{"formula": "an O vacancy with added NH near the interface of amorphous HfO2 on amorphous In2O3", "case": "0.6 Å into the amorphous In2O3 from interface 1", "xc": "HISS", "remark": "one site in one model; not checked against measurements", "Eb (positive if bound) relative to an isolated NH radical at fixed charge +1 [eV]": 3.06, "Eb (positive if bound) relative to an isolated NH radical at fixed charge 0 [eV]": 4.15, "NH binding energy Eb (vs. free radical, EF at the a-In2O3 CBM, positive = bound) [eV]": 4.15}
{"formula": "splitting of the Nb–N bond of NbO(OH)2-NHNbO(OH)2 (a molecular model of the oxidised surface of niobium nitride) on reaction with H3PO4 in water", "case": "3 extra explicit H2O, [etchant] = 1 M, incoming ligand coordinates to the metal first", "xc": "r2SCAN-D4/SMD//B3LYP-D4", "remark": "this method missed its lab check; includes the metal's uptake of water; the metal may hold too few waters; forms with a further bridge, which can be much lower, were left out", "IM3 free energy (ΔG) measured from the separate reactants at 25 °C with a new group other than water attached to the metal before bond cleavage [kJ/mol]": -85.6, "ΔG(isolated reactants → Nb–N cleavage TS4) at 25 °C [kJ/mol]": -71.5, "Gibbs free energy of the product complex relative to the separated reactants at 25 °C [kJ/mol]": -135.7}
{"formula": "gaseous InMe(tBu)", "case": "name: (tert-butyl)(methyl)indium", "xc": "ωB97M-V without VV10//ωB97X-D3(BJ)", "dipole moment [D]": 0.26}
{"formula": "Sc-doped wurtzite AlN with Sc on 25% of cation sites, filling adjacent (0001) planes one after another", "case": "fully relaxed Al36Sc12N48 supercell, single-domain", "xc": "DFT-r2SCAN", "piezoelectric coefficient d33 [pm/V]": 6.3, "piezoelectric coefficient d31 [pm/V]": -2.6, "piezoelectric coefficient d15 [pm/V]": -6.4, "d33,f of a substrate-clamped film along the c axis [pm/V]": 4.33}